- Ni2BC [C2/m], periodic 2/2 multilayer: MS-B86bl average DOS within approximately ±0.4 eV of the Fermi level 0.461 states/eV per atom
- Pd2Pt2CoNi [P21/m], periodic 2/2 multilayer: DFT-PBEsol average DOS within approximately ±0.4 eV of the Fermi level 1.244 states/eV per atom, DOS spin polarization near E_F -42.75 %, maximum site-projected spin moment 2.053 μB
- SrRhNiBiSb [P4/nmm], periodic 1/1 multilayer: DFT-PBEsol average DOS within approximately ±0.4 eV of the Fermi level 0.639 states/eV per atom
- LiCu2Pd2In [Imm2], 1 + 1 superlattice: DFT-PBEsol average DOS within approximately ±0.4 eV of the Fermi level 0.315 states/eV per atom
- Ba2Co3Rh3Pb4 [P6/mmm], periodic 2/2 multilayer: HISS average DOS within approximately ±0.4 eV of the Fermi level 0.403 states/eV per atom, DOS spin polarization near E_F -1.85 %, maximum site-projected spin moment 2.075 μB
- HfTiGe [P4/nbm], periodic 2/2 multilayer: DFT-r2SCAN (remark: doubtful: the average over energy may be far from the value at the Fermi level itself, and can even change the other way) average DOS within approximately ±0.4 eV of the Fermi level 0.470 states/eV per atom
- Pt2B [Pnnm]: DFT-PBEsol average DOS within approximately ±0.4 eV of the Fermi level 0.311 states/eV per atom, Hill shear modulus 65.04 GPa, isotropic Young's modulus in the Voigt–Reuss–Hill (VRH) scheme 179.8 GPa, Γ-point frequency of the computational cell's topmost phonon branch 602.9 cm-1, ν_VRH 0.382, polycrystalline longitudinal elastic wave velocity v_l 4.446 km s⁻¹
- BaLaLuO2 [P4/mmm], periodic 1/1 multilayer: DFT-PBEsol average DOS within approximately ±0.4 eV of the Fermi level 0.768 states/eV per atom
- W8CoNi [P4/m], periodic 1/1 multilayer: DFT-PBEsol average DOS within approximately ±0.4 eV of the Fermi level 0.951 states/eV per atom, DOS spin polarization near E_F -6.32 %, maximum site-projected spin moment 1.216 μB
- AgAuIn4 [P-3m1], periodic 2/2 multilayer: HSE12s (remark: doubtful: differences from other cells or methods may come from unequal k-meshes, smearings or other settings) average DOS within approximately ±0.4 eV of the Fermi level 0.324 states/eV per atom
- HfGe [Pnma]: DFT-HSE06 average DOS within approximately ±0.4 eV of the Fermi level 0.218 states/eV per atom
- ZrTiS2 [Pmma], 1 + 1 superlattice: DFT-PBEsol average DOS within approximately ±0.4 eV of the Fermi level 0.484 states/eV per atom
- Zr6Ge2N [P-31m]: HLE17 average DOS within approximately ±0.4 eV of the Fermi level 0.902 states/eV per atom
- SrEu2Bi2 [P-3m1]: DFT-r2SCAN average DOS within approximately ±0.4 eV of the Fermi level 2.627 states/eV per atom, DOS spin polarization near E_F 99.39 %, maximum site-projected spin moment 6.592 μB
- NbPt3 [I4/mmm]: BEEF-vdW average DOS within approximately ±0.4 eV of the Fermi level 0.567 states/eV per atom
- LaCePt8 [P4/mmm], periodic 1/1 multilayer: LAK average DOS within approximately ±0.4 eV of the Fermi level 1.471 states/eV per atom
- Sr2AgPdAu8 [P-6m2], periodic 1/1 multilayer: DFT-r2SCAN (remark: doubtful) average DOS within approximately ±0.4 eV of the Fermi level 0.299 states/eV per atom
- Pt2Ag5Au5 [Pmmm], 1 + 1 superlattice: rSCAN average DOS within approximately ±0.4 eV of the Fermi level 0.342 states/eV per atom
- Ni2GaSnAl [P2/m], 1 + 1 superlattice: WC average DOS within approximately ±0.4 eV of the Fermi level 0.260 states/eV per atom
- hcp Pd: DFT-PBEsol average DOS within approximately ±0.4 eV of the Fermi level 1.904 states/eV per atom
- 1T-HfTe2: SCAN+rVV10 average DOS within approximately ±0.4 eV of the Fermi level 0.233 states/eV per atom
- TaTiIr2Rh2Zn2 [P-4m2], 1 + 1 superlattice: OFR2 (remark: doubtful: the average over energy may be far from the value at the Fermi level itself, and can even change the other way) average DOS within approximately ±0.4 eV of the Fermi level 0.307 states/eV per atom
- SrMgCoGa2 [P4/mmm]: DFT-HSE06 average DOS within approximately ±0.4 eV of the Fermi level 0.235 states/eV per atom, DOS spin polarization near E_F 48.69 %
- BaSiGe [P2/m], periodic 1/1 multilayer: DFT (LDA) average DOS within approximately ±0.4 eV of the Fermi level 0.251 states/eV per atom